DFT results

## wurtzite Al0.75Sc0.25N with Gd on 2.08% of the cation sites, stress-free, one quasi-random Al35Sc12GdN48 cell
DFT (PBEsol) results
remark: not checked against measurements
unit-cell edge length a: 3.239 Å
c-axis lattice parameter: 5.011 Å

## the reaction Al(CH3)* → Al* + CH3* on Co(0001)
harmonic transition-state theory on optB88-vdW//rev-vdW-DF2 results
remark: the same calculation in rev-vdW-DF2 missed its lab check on barriers
log₁₀ of the forward rate constant k$_{f}$ (s⁻¹) at 200 °C: -1.3
log₁₀ of the forward rate constant k$_{f}$ (s⁻¹) at 300 °C: 0.9
log₁₀ of the forward rate constant k$_{f}$ (s⁻¹) at 400 °C: 2.5
base-10 logarithm of the per-site reverse rate constant in s⁻¹ at 300 °C and unit coverages: 7.4

## Pca2₁ ZrO$_{2}$ with 6.25% Ce on the cation sites, -2% biaxially strained (001) film, disorder represented by a single Zr$_{30}$Ce$_{2}$O$_{64}$ SQS, concerted polarization flip, polar and spacer layers exchanging roles
r2SCAN+rVV10 results
remark: this method missed its lab check; real films switch at far lower fields
theoretical intrinsic coercivity from the steepest slope of the polarization-reversal path, forward: 9.1 MV/cm
intrinsic coercive field for backward switching, from the steepest slope of the energy path: 9.1 MV/cm

## hafnium(III) nitride (HfN) in Fm$\bar{3}$m, No. 225, Ta diffusing by the vacancy mechanism, on the Hf sublattice, in a pair with one Hf vacancy
RPBE on r2SCAN geometries results
remark: not checked against measurements
solute–vacancy binding energy (positive = attractive): 0.09 eV

## wolfram (W) in Im$\bar{3}$m, No. 229, shear plane (112), shear direction [$\bar{1}$$\bar{1}$1], constant isotropic confining pressure 8 GPa, all other stresses relaxed, stress and strain zeroed after pressurization
DFT (PBEsol) results
shear component of the Cauchy stress at an imposed shear strain of 19.2%: 19.3 GPa
shear component of the Cauchy stress at an imposed shear strain of 21%: 18.6 GPa

## zinc-blende SiGe in F-43m, vacancy of Ge, an ordered alloy, net spin 1 μB at charge -1 and 2 μB at charge -2
DD-r2SCAN results
remark: the same atoms are lower as another defect; the spin is unsure; such values missed their lab check
relaxation energy in charge state -1, from the equilibrium geometry of charge state -2: 0.16 eV
Huang–Rhys factor in charge state -1, starting from the geometry of charge state -2: 12
effective phonon frequency ħΩ for charge state -1 in the -1/-2 configuration coordinate diagram: 13 meV
relaxation energy in charge state -2, from the equilibrium geometry of charge state -1: 0.17 eV
Huang–Rhys factor in charge state -2, starting from the geometry of charge state -1: 15
effective phonon frequency ħΩ for charge state -2 in the -1/-2 configuration coordinate diagram: 11 meV

## polar orthorhombic (Pca21) HfO2 with Ce on 9.38% of the cation sites, stress-free, one quasi-random Hf29Ce3O64 cell, uniform polarization reversal with the polar and spacer layers swapping roles
DFT-LDA results
remark: the same calculation in r2SCAN+rVV10 missed its lab check; another path to the same state is lower; real films switch at far lower fields
theoretical intrinsic coercivity from the steepest slope of the polarization-reversal path, forward: 19.2 MV/cm
intrinsic coercive field for backward switching, from the steepest slope of the energy path: 19.3 MV/cm

## isolated system of one neutral carbon atom and one neutral calcium atom, ΔE = E$_{pair}$ − ΣE_atom, lowest electronic state identified
scalar-relativistic PBE0 results
remark: not checked against measurements
V(r = 1.4 Å): 2.748 eV
V(r = 1.5 Å): 1.389 eV
V(r = 1.6 Å): 0.497 eV
V(r = 1.8 Å): -0.984 eV
V(r = 2 Å): -2.080 eV

## V_O near the a-HfO$_{2}$/a-InGaZn$_{4}$O$_{7}$ interface, d = 0.9 Å from interface 2 into a-InGaZn$_{4}$O$_{7}$, first shell 1 Hf / 1 In / 2 Zn
HSE06 hybrid DFT results
remark: one site in one model; a nearby site is lower; a lower state of another sort isn't counted; not converged with the cell's size; a lower structure may be missing; this method missed its lab check
effective correlation energy U for defect charge q = +1: 0.20 eV

## monoclinic hafnium(IV) oxide in P2$_{1}$/c, No. 14, H–N defect pair ($\mathrm{H_{i}}$–$\mathrm{N_{i}}$), overall spin moment 1 μB when the defect charge is -1, 0 μB when it is -2, metastable arrangement when it is -2
HSE06 hybrid DFT results
remark: one charge is never the lowest (negative U); the same atoms are lower as another defect; the host also self-traps holes; such energies were too low in their lab check
photon energy of vertical emission on hole capture at charge -2, if radiative: 1.29 eV
vertical optical ionization energy, hole to the valence band, initial charge state -1: 4.58 eV

## an isolated pair of neutral Li and Be atoms, lowest electronic state found, relative to the separate atoms
scalar-relativistic ωB97M-V results
remark: not checked against measurements
V(r = 0.25 Å): 261.5 eV
V(r = 0.3 Å): 185.7 eV
V(r = 0.35 Å): 134.8 eV
V(r = 0.4 Å): 99.24 eV
V(r = 0.45 Å): 74.17 eV
V(r = 0.5 Å): 56.29 eV

## α-cristobalite SiO$_{2}$(101) with a single-silanol density of 4.9 nm⁻², band of the C-C stretch of CH bonded to two C (mixed with the bend of CH bonded to two C; the highest in wavenumber of 4 such; 2 modes per cell) at the reacting site after the step O-H* + SiPh(OMe)3 → O-SiPh(OMe)2* + MeOH, supercell cross-section 1.6 nm²
rev-vdW-DF2 results
remark: such values missed their lab check in r2SCAN+rVV10; the product may have lower forms
intensity-weighted centroid of the harmonic frequencies: 1587 cm^-1